{"formula": "tetragonal PtIn4Ga", "sg": "P4/mmm", "xc": "MACE-MPA-0 (machine-learned potential)", "B0 [GPa]": 52}
{"formula": "TaTi3Ru2Rh2Co4Al4", "sg": "Fmm2", "xc": "PET-OMat-S (machine-learned potential)", "B0 [GPa]": 192}
{"formula": "orthorhombic ScGaAlP3", "sg": "C222", "xc": "PET-OMAD-S (machine-learned potential)", "B0 [GPa]": 75}
{"formula": "rhombohedral RuCoNi2", "sg": "R-3m", "xc": "PET-OMat-S (machine-learned potential)", "B0 [GPa]": 215}